Computed values

Q: What does DFT (r2SCAN) give for interstitial C near the interface of SiO2 on 4H-SiC(1-100) (1.2 Å into the amorphous SiO2 from interface 2, bonded to 1 C + 3 Si at charge +2, bonded to 4 Si at charge -2) (remark: one site in one model; one charge is only metastable; includes a wider rearrangement of the stack; its rebonding leaves an atom further out short of a bond; the defect moves or rebonds away from this site; its depth differs with its charge; the same calculation in HSE06 missed its lab check)?
A: The defect level (+2/+1) above EV of 4H-SiC is -0.23 eV.

Task: estimate the HISS result for a C dangling bond (backed by three Si) with added OH near the interface of Al2O3 on 4H-SiC(0001) (1.0 Å from the Al₂O₃/4H-SiC(000-1) C-face interface (interface 2), on the 4H-SiC side) (remark: one site in one model; a metastable level in HSE06; a lower structure may be missing; includes a wider rearrangement of the stack; involves a charge that breaks a bond of the interface's own; its depth differs with its charge; the same calculation in HSE06 missed its lab check).
Answer: defect level (0/-1) above EV of 4H-SiC 2.42 eV